DFT-r2SCAN predicts that the FrAuSe (100) surface (space group Cmcm) (7.3 Å slab) has an ionization potential of 4.2 eV.